Compound & Symmetry & Case & Theory & Remark & Result \\
\hline
reaction Al(dmap)* → Al* + dmap* on Cu(111) & - & dmap: 1-dimethylamino-2-propoxide & RPBE//rev-vdW-DF2 & this method puts whole depositions too far uphill & ΔE_rxn (species adsorbed separately) 2.62 eV \\
H_O (one H on an O site) in amorphous InGaZnO4 & - & Zn–H–In bridge in charge state -1, Zn–H 1.72 Å, H–In 1.91 Å, min. H···O separation 2.51 Å & r²SCAN & a learned potential made the glass; this method's wavenumbers just missed their lab check & largest harmonic wavenumber of the hydrogen vibrations 1420 1/cm; Bader charge of H -0.47 e \\
reaction Rh(acac)(CO)2(g) + 1/2 SiH4(g) → Rh(s) + 1/2 SiH3OC(CH3)(CHC(CH3)(O))(g) + 2 CHCOH(g) + 1/2 CO2(g) & - & acac: acetylacetonate & CCSD(T) with measured sublimation enthalpies & - & ΔHr at 298 K 4.52 eV \\
amorphous SiO2 film surface with an areal OH density of 4.1/nm² & - & H2 adsorbed on a full inhibitor layer of HCOOH (bound by HCOOH + OH* → CHO2* + H2O; 4.1 per nm²), cell footprint 1.45 nm² & HSE06-D3(BJ)//r2SCAN+rVV10 & r2SCAN+rVV10 missed its lab check on layers' densities and losses; one patch of a glass that a learned potential made; the slab has a lower form & molecular adsorption energy, E(surface + molecule) − E(surface) − E(molecule) -0.11 eV \\
Ge & Fd-3m & Sb on Ge's site at the intrinsic stacking fault on (111), charge +1, relative to its site in the bulk & HSE06 on r2SCAN geometries (VASP) & not checked against measurements & site energy ΔE in a hexagonal (ABA) stacking environment, 0.4 Å from the central plane of the planar defect -0.059 eV; site energy ΔE in a hexagonal (ABA) stacking environment, 2.9 Å from the central plane of the planar defect -0.037 eV \\
In-doped wurtzite Al0.83Sc0.17N with In on 4.17% of cation sites & - & single-domain, fully relaxed Al38Sc8In2N48 supercell, one special quasi-random structure & r2SCAN+rVV10 & not checked against measurements & elastic modulus C11 342 GPa; elastic modulus C12 143 GPa; elastic modulus C13 124 GPa; elastic modulus C33 290 GPa; elastic modulus C44 104 GPa \\
t-HfO2:Y (P42/nmc) with 6.25% Y on the cation sublattice and 1.56% charge-compensating V_O on the O sublattice & - & no applied stress, one SQS realization with cell contents Hf30Y2O63 & r2SCAN+rVV10 & - & density (ρ) 10.255 g/cm^3; effective polar phonon frequency 169 1/cm \\
a-InGaZnO (In:Ga:Zn = 1:1:4) & - & metal atom (of those within 4 Å) whose 1s level changes most at interstitial H (charge +1) & LAK ΔSCF on r2SCAN geometries & not checked against measurements; a learned potential made the glass; without the cell's charged background, about 0.2 eV higher per unit of positive charge; some sites include a lasting rearrangement of the glass & Zn 2p ⟨ΔEb⟩ over 8 Zn sites (zero at the mean Zn binding energy of the film without defects) 0.09 eV; minimum Zn 2p core-level binding-energy shift over 8 Zn sites (relative to the Zn mean in the defect-free film) -0.57 eV; Zn 2p core-level binding energy shift relative to the Zn average in the defect-free film (maximum over 8 sites where the atom is Zn) 0.83 eV \\
wurtzite GaN with Sc on 16.7% of the cation sites, with the dopants filling whole columns along c & - & stress-free, Ga40Sc8N48 cell, single domain & LDA & not checked against measurements & elastic modulus C11 320 GPa; elastic modulus C12 147 GPa; elastic modulus C13 117 GPa; elastic modulus C33 323 GPa; elastic modulus C44 84 GPa \\
an S vacancy with added 2 F near the interface of amorphous SiO2 on monolayer MoS2 & - & 1.5 Å into the monolayer MoS2 from interface 1 & HSE06+D3(BJ) & one site in one model; the defect moves or rebonds away from this site; this method missed its lab check & 95Mo isotropic hyperfine interaction at the main spin-bearing atom, charge state -1 57.9 MHz \\
bare Mo(110) & - & reaction IMe → C5H7N2* + H* (by C-H scission; IMe = 1,3-dimethylimidazol-2-ylidene), 1.12 nm² cell & r2SCAN+rVV10 & - & dTS(C–H) of the bond cleaved in the reaction 1.51 Å; lower bound on the magnitude of the imaginary vibrational frequency at the transition state 1052 1/cm; zero-point energy correction to the transition-state energy relative to the separated reactants -0.22 eV \\
bare W(110) & - & reaction Ru(EtCp)2 → C14H17Ru* + H* (by C-H scission; Ru(EtCp)2 = bis(ethylcyclopentadienyl)ruthenium) at a full inhibitor layer of (dimethylamino)trimethylsilane (bound by SiMe3(NMe2) → SiC5H14N* + ½ H2; 2.0 per nm²), 1.48 nm² cell & r2SCAN+rVV10 & the inhibitors move aside, over an unknown barrier & net Bader charge of the reacting C atom at the TS -0.28 e; net Bader charge of the reacting H atom at the TS -0.15 e \\
4H-SiC with SiO2 films on its polar faces (model 3) & - & C atom (bonded to 1 H at 1.10 Å and 3 Si at 1.86 to 1.87 Å; 0.8 Å into the 4H-SiC from the interface at the C face (000-1) of 4H-SiC) in a stack & PBEsol ΔSCF on HSE06 geometries & atoms' shifts narrowly missed their lab check; one small model of the interface & core-level shift (CLS) of C 1s from its mean binding energy at interior sites of the 4H-SiC 0.23 eV; C 1s binding energy shift due to initial-state effects, relative to the average inside the 4H-SiC -0.18 eV; ΔBE(C 1s) from final-state screening (vs. 4H-SiC interior average) 0.41 eV \\
a free-standing (001) film of 6 cation layers cut from brookite (Pbca) TiO2 & - & indexed on a 9.2 × 5.4 × 5.1 Å cell, with 2 × (O replaced by 2 F) on each face per 50 Å² cell & one-shot HSE06 on r2SCAN+rVV10 orbitals and geometries & this method missed its lab check; the k-mesh can miss a band edge & ionisation energy from the bulk band edge (face with the higher vacuum level) 8.93 eV; bulk-referenced IP of the surface with the lower vacuum energy 8.67 eV \\
diamond cubic Si & Fd-3m & C on Si's site next to Zn on Si's site, net spin 2 μB at charge 0 and 1 μB at charge -1 & HISS & the spin is unsure; this method missed its lab check & acceptor level (0/-1) above Ev 0.51 eV; acceptor level (0/-1) below Ec 0.92 eV \\
surface reaction Co(CO)(NO)_ads → Co(NO)_ads + CO_ads at the Co/Si-terminated (110) surface of CoSi2 & - & - & optB88-vdW//rev-vdW-DF2 & this method puts whole depositions too far uphill & ΔE_rxn (species adsorbed separately) -0.64 eV \\
gaseous [Al(iBu)3]2 & - & - & PBE0-D3(BJ) & - & smallest Al-C interatomic distance, central atom to ligand 1.979 Å; longest Al–C distance from central atom to ligand 2.203 Å; IAO atomic charge at the Al centre 0.94 e; Bader charge of the central Al atom 2.32 e; distance between the two central atoms 2.577 Å \\
(100) surface of β-ZrF4 & - & ligand transfer F* + AlCl(CH3)2 → CH3* + AlFCl(CH3), which hands CH3 to a top Zr atom (originally bonded to 6 F), simulation cell with a 1.54 nm² cross-section parallel to the surface & transition-state theory on RPBE//r2SCAN+rVV10 & r2SCAN+rVV10 missed its lab check on barriers; a higher saddle may lie on the way; the barrier may be largely the molecule's release from another site; the products lie above the transition state & common logarithm of the reaction frequency per free site in s⁻¹ at 250 °C, gas supplied at 1 Torr -6.3; common logarithm of the reaction frequency per free site in s⁻¹ at 350 °C, gas supplied at 1 Torr -5.4; log10 k_ads→TS (s⁻¹) at 150 °C, adsorbed state as reactant 2.1; log10 k_ads→TS (s⁻¹) at 250 °C, adsorbed state as reactant 4.1; log10 k_ads→TS (s⁻¹) at 350 °C, adsorbed state as reactant 5.4 \\
surface reaction CH2CN_ads → CH2_ads + CN_ads at the Ni/Si-terminated (111) surface of NiSi & - & - & optB88-vdW//rev-vdW-DF2 & the same calculation in rev-vdW-DF2 missed its lab check & ETS − EIS, with the adsorbed reactant as initial state 2.00 eV \\
amorphous Si40C44H60 (SiC:H, [H] = 42 at.%) & - & reaction Si-C + HF → Si-F + H-C of one molecule with one Si-C bond, at one 1.91 Å bond picked for a low product, with the attacked Si bonded to 1 H and 3 C, and the leaving C to 1 H and 3 Si at angles of 101°, 103° and 131° to the bond & r2SCAN+rVV10 & barely checked against measurements; the glass is a bond-switching model; probably about 0.2 eV too low, to judge by coupled cluster on molecules & TS energy (relative to the isolated molecule and bare glass) 1.13 eV; reaction barrier measured from the molecule's most stable state beside the bond 1.45 eV \\
yttrium aluminum germanide YAlGe & Cmcm & r²SCAN geometry, a < c < b setting & HSE06 & - & Sharvin conductance per unit area through the (111) plane 0.398 ×10¹⁵ S/m² \\
gaseous bis(1-dimethylamino-2-methyl-2-propoxo)germanium (Ge(dmamp)2) & - & N atom (bonded to 3 C), isolated molecule & r2SCAN ΔSCF on r2SCAN+rVV10 geometries & - & N 1s BE (vs. E_vac, one-point calibration to experiment) 404.60 eV; N 1s BE shift from N with 3 bonded H neighbors in NH3 vapor -0.92 eV; N 1s CLS in the initial-state approximation, relative to N bonded to 3 H in an isolated NH3 molecule 1.09 eV; N 1s core-level shift minus its initial-state part, relative to N bonded to 3 H in gas-phase NH3 -2.01 eV \\
CH2N(CH2)NH2* dissociation into CH2NCH2* and NH2* on Ir(111) & - & - & RPBE//rev-vdW-DF2 & not checked against measurements & ΔE_rxn (species adsorbed separately) -0.51 eV \\
atomic H adsorbed on GaN(10-10), with one NH2 on each top Ga and one H on each top N & - & coverage 1.01 per nm² & rev-vdW-DF2//r2SCAN+rVV10 & not checked against measurements; a self-trapped state could be lower; the gap nearly closes, so it's sensitive to the cell and method & adsorption energy, defined as E(adsorbate/surface) − E(surface) − E(free adsorbate) -1.53 eV; adsorption energy E_ads, with ½ E(H2) as the adsorbate reference 0.90 eV \\
gaseous CH2=C=O & - & name: ketene & PBE0-D3(BJ)//ωB97X-D3(BJ) & this method's mean absolute error is over its lab check's limit; the ion is at best metastable & electron affinity (adiabatic) -0.23 eV \\
amorphous Si3N4 (NH2: 4.3 nm⁻², NH: 4.3 nm⁻²) & - & Si atom (bonded to 2 H and I, and to N of the surface) of intact adsorbed SiH2I2, adsorption density 0.86 nm⁻² & HSE06 ΔSCF on r2SCAN+rVV10 geometries & its lab check passed, but had no case like this; one small patch, and a learned potential made the glass; the surface is metastable, as it has a lower form; partly dissociated, with a bond stretched by over 18% & Si 2p3/2 core ionization energy (relative to the vacuum level of the surface with no adsorbate, calibrated using one experimental peak) 105.27 eV; Si 2p3/2 binding energy shift relative to the substrate peak 0.00 eV \\
hydrogen-free silicon oxycarbide glass with 9 atomic percent carbon (simulated as Si42C10O64) & - & one HF molecule, closest guest–host pair H···O at 1.57 Å, in one cell's bottleneck, bounded by a ring of 9 Si plus 9 O and centred 2.42 Å from the nearest atom of the glass without the guest & PBE0-D3(BJ) on r2SCAN+rVV10 geometries & not checked against measurements; the glass is a bond-switching model; for the intact gas, which may also react with the glass & overall permeation barrier along the optimal minimum-energy path (MEP) through the glass, referenced to the isolated gas species -0.16 eV; bottleneck energy of the easiest diffusion path through the glass, relative to the most stable site 0.36 eV \\
one Mg atom dissolved in the fluorosilicate dielectric (SiOF) with 7% F & - & for q = +2, averaged over cells with only the lowest-energy site of each counted & r²SCAN & the glass is a bond-switching model & Bader charge of Mg 1.80 e; total magnetization 0 μB \\
aqueous species GeH(GeH3)F–GeH3 & - & prior to attack on the bond marked by the dash & B3LYP-D4/C-PCM & - & Ge–Ge_LG distance (LG: leaving group) 2.442 Å \\
gas-phase dissociative ionization e⁻ + GeMe(OH)3 → GeMe(OH)2⁺ + OH + 2 e⁻ & - & - & B2GP-PLYP-D3(BJ)//ωB97X-D3(BJ) & not checked against measurements & reaction threshold energy from thermochemistry at 0 K 11.46 eV \\
Ru(0001) with 4.0 Cl per nm² on its terrace & - & etch step *RuO2 + *Cl → RuO2Cl(g) (the Ru is an adatom, and takes Cl from the terrace), 1.01 nm² cell & r2SCAN+rVV10 & not checked against measurements & surface reaction energy before product desorption 0.60 eV; reaction energy to the most stable adsorbed product state found 0.46 eV \\
clean m-HfO2(001) & - & surface Hf atom (bonded to 6 O, and to Cl of the adsorbate; 1.0 Å below the adsorbate-free surface's top heavy atom) beside reacted MoO2Cl2 (split into ClMoO2 (on Hf and O) and Cl (on Hf)), adsorption density 0.95 nm⁻² & r2SCAN ΔSCF on r2SCAN+rVV10 geometries & its lab check passed, but had no case like this; the surface is metastable, as it has a lower form; its calibration, in a metal, may not carry over; other products may be lower; less sure for a transition metal in a compound & Hf 4f7/2 core ionization energy (relative to the vacuum level of the surface with no adsorbate, calibrated using one experimental peak) 22.01 eV \\